HfYB4 in Pmmm was studied in PET-OMAD-S (machine-learned potential), where its bulk modulus B equals 194 GPa.

Within hybrid DFT (HSE06), orthorhombic Ba3SrBi2O in Immm is found to have a ρ_calc of 6.189 g cm⁻³, a mean nearest-neighbour (NN) spacing of 3.030 angstrom, a unit cell dimension a of 5.175 angstrom, a cell parameter along the b axis of 5.249 angstrom, a c of 18.44 angstrom and a mean Ba NN distance of 2.939 angstrom.